Formula & Symmetry & Case & Method & Remark & Result \\
\hline
VPt$_{2}$S$_{3}$Se$_{3}$ & Cm & 2D form, 1 layer & rev-vdW-DF2 & doubtful: the smearing may have much effect on the result & largest spin moment on one atom 1.073 μB \\
wolframite-type indium vanadate & - & substitutional hafnium on the indium site (Hf$_{\mathrm{In}}$), 1 in 4 & DFT-HSE06 & doubtful: it includes the strain energy of another functional's geometry & substitution energy -6.23 eV \\